Formula	Symmetry	Method	Remark	Average distance from Al to its 8 nearest neighbors [Å]
orthorhombic AlGa2Mn6V3	Immm	r2SCAN meta-GGA	doubtful	2.621
orthorhombic Al2HfRh6Sc3	Immm	GGA-PBEsol	-	2.708